Calculated properties

compound & symmetry & case & theory & remark & result \\
\hline
half-Heusler ZrIrAs & F-43m & Fe substituting for Ir, 1 in 8 & r²SCAN & - & net spin moment of the cell 1 μB; largest spin moment on one atom 1.386 μB \\
(001) KSmF$_{4}$ surface & Pnma & 7.7 Å film & HSEsol & - & net magnetic moment 0.83 μB/atom \\
(100) TiRu$_{4}$Ge$_{3}$ surface & I4/mmm & 6.4 Å film & HSE & - & work function 4.64 eV \\
(100) UBC surface & Cmcm & 7.2 Å film & r2SCAN+SOC & - & work function 3.40 eV \\
(11$\bar{2}$0) LuSF surface & R$\bar{3}$m & 5.8 Å film & PET-OMat-S (machine-learned potential) & - & surface energy 0.84 J/m2 \\
SiAsS & P$\bar{1}$ & sheet, 4 layers & DFT-LDA & doubtful: the cell may not be fully relaxed & hole mass (harmonic mean over directions) 1.742 m_e \\
LaPt2ZnSi & P4/nmm & (100) surface, 4.2 Å film & HSE & - & density of states within about 0.2 eV of the Fermi level 0.474 states/eV per atom \\
MnNi$_{2}$ & - & (001) film, about 11 Å thick ({100} on the underlying cubic axes), with Fe for the outermost Mn & r²SCAN & - & work function 4.77 eV \\
Hf$_{3}$TaS$_{2}$Se$_{6}$ & P2/m & sheet, 2 layers & BEEF-vdW & doubtful & density of states within about 0.2 eV of the Fermi level 0.374 states/eV per atom \\
(110) Sc$_{2}$HfIr$_{3}$ surface & P4/mmm & 8.8 Å film & r²SCAN & - & surface energy 2.00 J/m2 \\
La$_{2}$Y$_{4}$Li$_{5}$Ag & I4/mmm & - & r²SCAN & - & density 4.030 g/cm³; mean distance to the nearest neighbour 3.227 Å; lattice constant a 5.234 Å; lattice constant c 23.34 Å; mean distance from Ag to its 13 nearest neighbours 3.374 Å; mean distance from Li to its 13 nearest neighbours 3.444 Å \\
(11$\bar{2}$0) La$_{4}$Zn$_{3}$Ga surface & R$\bar{3}$m & 10.4 Å film & HSE & - & work function 2.85 eV \\
BeNa$_{2}$SnSe$_{4}$ & I$\bar{4}$2m & - & GGA-PBEsol & - & mean electron effective mass 0.17 m_e \\
(010) ordered InCl$_{0.6}$I$_{0.4}$ surface & C2/m & 9.5 Å film & EV93 & - & electron affinity 2.23 eV \\
LaU$_{3}$As$_{4}$ & Pm$\bar{3}$m & - & SevenNet-0 (machine-learned potential) & - & bulk modulus 79 GPa \\
Fe$_{4}$Co$_{3}$Ni$_{9}$ & R$\bar{3}$m & - & GGA-PBEsol & - & formation energy -0.06 eV/atom \\
NiCu3O6 & Cmmm & - & r²SCAN & - & density of states within about 0.4 eV of the Fermi level 0.305 states/eV per atom; spin polarisation near the Fermi level -11.03 %; largest spin moment on one atom 0.949 μB \\
NbWPd$_{2}$Si$_{2}$ & P2$_{1}$/m & - & SevenNet-0 (machine-learned potential) & - & lowest optical phonon at the zone centre (negative if imaginary) 56.24 cm⁻¹ \\
CdZn$_{2}$Te$_{3}$ & Cmc2$_{1}$ & - & GW (G0W0 from r2SCAN) & - & calculated band gap 2.20 eV \\
VPd & P4/mmm & - & r²SCAN & - & elastic constant C13 149.2 GPa; elastic constant C33 348.6 GPa; elastic constant C44 125.4 GPa; Poisson's ratio (Hill average) 0.300; longitudinal speed of sound in a polycrystal 6.093 km/s; transverse speed of sound in a polycrystal 3.254 km/s \\
(001) Ti$_{6}$C$_{2}$O surface & P4$_{2}$/mnm & 18.3 Å film & GGA-PBEsol & - & work function 3.27 eV \\
TaWMo$_{2}$N$_{4}$ & C2 & - & LAK & - & density of states within about 0.4 eV of the Fermi level 0.504 states/eV per atom \\
ordered K$_{0.5}$Na$_{0.5}$LaSn$_{2}$O$_{6}$ & I4/mmm & - & r²SCAN & - & calculated band gap 2.35 eV \\
ScZrTi$_{2}$P$_{2}$ & I4mm & $\mathrm{Cl_{P}}$ center (next to 4 Sc, 4 Ti and 1 Zr), 1 in 10 & r2SCAN+SOC & doubtful: it includes the strain energy of another functional's geometry & substitution energy 1.67 eV \\
Cs$_{2}$LiBi & Cmcm & $\mathrm{Sn_{Bi}}$ center, 1 in 8 & GGA-PBEsol & - & net spin moment of the cell 1 μB; largest spin moment on one atom 0.230 μB \\
ScAu$_{4}$Zn$_{3}$ & P4/mmm & $\mathrm{Va_{Zn}}^{×}$ center (site 3 of 3), 32-atom cell, from the pure elements & HSE & doubtful: it includes the strain energy of another functional's geometry & formation energy 0.74 eV \\
Ag$_{4}$Al & I4/m & - & GGA-PBEsol & - & density of states within about 0.2 eV of the Fermi level 0.283 states/eV per atom \\
NbIrPb & F$\bar{4}$3m & - & EV93 & - & mean electron effective mass 0.23 m_e \\
(10$\bar{1}$0) Mg$_{4}$Au$_{3}$As surface & R$\bar{3}$m & 6.7 Å film & HSE & doubtful & density of states within about 0.2 eV of the Fermi level 0.228 states/eV per atom \\
LaCo3CuC & P6/mmm & P substituting for C, 1 in 6 & r2SCAN+SOC & - & density of states within about 0.4 eV of the Fermi level 0.696 states/eV per atom \\
keatite (SiO2) & P43212 & neutral Si vacancy (site 2 of 2), 36-atom cell & HSE & - & mean outward shift of the defect site's first shell of neighbours 0.058 Å; largest shift of a host atom 0.620 Å \\
(110) Ti$_{4}$PtZn surface & P4/mmm & 8.8 Å film & WC & - & work function 4.22 eV \\